Simulation summary

Calculations on Ru4SeCl9Br2 (Cm) (close pair) with rVV10 (remark: doubtful: the reference from which the result counts may be unsound) yield an E(pair) − E(isolated defects) of 0.029 eV.
Calculations on Zn<sub>4</sub>AuP<sub>7</sub> (P1) (far pair) with r²SCAN (remark: doubtful: the reference from which the result counts may be unsound) yield an E(pair) − E(isolated defects) of -0.087 eV.
Calculations on In6Se7S (R3m) (far pair) with r2SCAN+rVV10 (remark: doubtful: it includes the strain energy of another functional's geometry) yield an E(pair) − E(isolated defects) of 0.057 eV.
Calculations on Ag<sub>10</sub>Au<sub>2</sub>AlSn<sub>3</sub> (Pmm2) (far pair) with CHGNet 0.3.0 (machine-learned potential) yield an E(pair) − E(isolated defects) of 0.174 eV.
With PET-OMat-S (machine-learned potential), we obtain for Ge<sub>3</sub>Bi<sub>12</sub>Si<sub>2</sub>Te<sub>19</sub> (P31m) (far pair) (remark: doubtful: it includes the strain energy of another functional's geometry) an E(pair) − E(isolated defects) of -0.115 eV.
Calculations on Sn2Ge2BSi7 (Cm) (far pair) with PET-OMat-S (machine-learned potential) yield an E(pair) − E(isolated defects) of -0.365 eV.
With r²SCAN, we obtain for Si<sub>35</sub>C<sub>33</sub>O<sub>2</sub> (P1) (middle pair) (remark: doubtful: the cells may differ in a second way, such as a distortion that only some of them made, so their differences needn't come from the stated change) an E(pair) − E(isolated defects) of 0.099 eV.
With PET-OMat-S (machine-learned potential), we obtain for Mo<sub>4</sub>MgAl<sub>19</sub> (C2) (far pair) an E(pair) − E(isolated defects) of 0.033 eV.